Simulation summary

formula & system & theory & remark & core-level Cu 2p3/2 binding energy (from the Fermi level, calibrated to one measured line) [eV] & core-level Cu 2p3/2 binding-energy shift (relative to the substrate's own line) [eV] \\
\hline
clean Cu(111) surface & surface Cu atom (bonded to 9 Cu, and to Fe of the adsorbate; 0.1 Å above the adsorbate-free surface's top heavy atom) beside reacted Fe(CO)5 (split into C4FeO4 (on Cu) and CO (on Cu)), 1.14 nm⁻² coverage & RPBE ΔSCF on r2SCAN+rVV10 geometries & its lab check passed, but had no case like this; other products may be lower & 932.60 & -0.21 \\